First-principles data

[DFT (PBE)] BP (Fm-3m): lattice constant a = 4.326 Å, density = 3.429 g/cm³, mean distance to the nearest neighbour = 2.163 Å, mean distance from P to its 6 nearest neighbours = 2.163 Å [experiment: BP (cubic, F-43m): density 2.97 g/cm³]
[DFT (PBEsol)] cobalt copper silicide (CoCuSi₄) (R3̄m), substitutional Ni on the Co site, 1/4 substitution: lattice constant a = 3.865 Å, lattice constant c = 18.88 Å, mean distance from the doped site to its 8 nearest neighbours = 2.349 Å, change in volume per atom = 0.934 %
[DFT (PBEsol)] AlInPAs (Cm): lattice constant a = 7.079 Å, lattice constant b = 4.087 Å, lattice constant c = 7.058 Å, density = 4.274 g/cm³, mean distance to the nearest neighbour = 2.430 Å, mean distance from In to its 4 nearest neighbours = 2.550 Å
[DFT (PBEsol)] intermetallic ZrTi₅ (P6̄m2), substitutional Ta on the Zr site, 1/4 substitution: lattice constant a = 2.933 Å, lattice constant c = 14.09 Å, mean distance from the doped site to its 12 nearest neighbours = 2.968 Å, change in volume per atom = -1.017 %
[DFT (PBEsol)] Te₂GeO₆ (P2₁/c), substitutional P on the O site (site 2 of 3), 1/24 substitution: lattice constant a = 5.307 Å, lattice constant b = 6.914 Å, lattice constant c = 8.977 Å, mean distance from the doped site to its 2 nearest neighbours = 2.387 Å, change in volume per atom = 3.089 %
[DFT (PBE)] In2GaAlO6 (R3), Sn substituting for Ga, 1 in 4: lattice constant a = 5.314 Å, lattice constant c = 13.91 Å, mean distance from the doped site to its 6 nearest neighbours = 2.116 Å, change in volume per atom = 2.752 %
[DFT (PBE)] zirconium niobium nitride (ZrNbN₂) (P3̄m1): lattice constant a = 3.080 Å, lattice constant c = 11.08 Å
[DFT (PBE)] hafnium chromium nitride (Hf₂CrN₃) (P3̄m1): lattice constant a = 3.166 Å, lattice constant c = 7.383 Å, density = 11.69 g/cm³, mean distance to the nearest neighbour = 2.182 Å, shortest distance between two atoms = 2.132 Å